DFT results

MACE-MPA-0 (machine-learned potential) run on BaPbZrNbO6 (space group Pmmm) finished: lowest optical phonon at the zone centre (negative if imaginary) = -88.60 cm⁻¹
PET-OMat-S (machine-learned potential) run on Ge₃Si (space group P4̄m2), -0.75% [100] uniaxial strain finished: lowest optical phonon at the zone centre (negative if imaginary) = 88.57 cm⁻¹
MACE-MPA-0 (machine-learned potential) run on ZrGeSiO₆ (space group P2) finished: lowest optical phonon at the zone centre (negative if imaginary) = -85.41 cm⁻¹
r2SCAN+D3(BJ) run on HfZr3O8 (space group P-42m), -3% biaxial strain in the (110) plane finished: lowest optical phonon at the zone centre (negative if imaginary) = -117.7 cm⁻¹, mean electronic relative permittivity = 5.073, long-wavelength refractive index (mean over directions) = 2.252
r2SCAN+D3(BJ)-ATM run on TaMoS₄ (space group P6̄m2) finished: lowest optical phonon at the zone centre (negative if imaginary) = 23.60 cm⁻¹
PBEsol run on cubic SrTiO₃ (remark: doubtful) finished: lowest optical phonon at the zone centre (negative if imaginary) = -69.81 cm⁻¹
PBE run on CoB (space group Cmcm), -1.2% [100] uniaxial strain finished: lowest optical phonon at the zone centre (negative if imaginary) = 193.5 cm⁻¹
r2SCAN run on AlN (space group Fm-3m), +1.6% biaxial strain in the (111) plane finished: lowest optical phonon at the zone centre (negative if imaginary) = 434.0 cm⁻¹
PBE run on Sr₂ZrPbO₆ (space group P4/mmm) finished: lowest optical phonon at the zone centre (negative if imaginary) = -89.87 cm⁻¹
PET-OMat-S (machine-learned potential) run on SnSe, sheet finished: lowest optical phonon at the zone centre (negative if imaginary) = 45.30 cm⁻¹
PET-OMat-S (machine-learned potential) run on Ti₄Mo₂BN (space group P3̄m1) finished: lowest optical phonon at the zone centre (negative if imaginary) = -72.49 cm⁻¹
MACE-MPA-0 (machine-learned potential) run on TaW (space group Cmme) finished: lowest optical phonon at the zone centre (negative if imaginary) = 78.32 cm⁻¹